Simulation summary

Q: What does r²SCAN give for a complex of C incorporated on the O sublattice and Sn incorporated on the Hf sublattice in monoclinic hafnium oxide (remark: the host may rearrange around C_O–Sn_Hf(+6); C_O–Sn_Hf(+6) may not be converged)?
A: The metastable transition level above valence band (+6/+5) is 1.31 eV.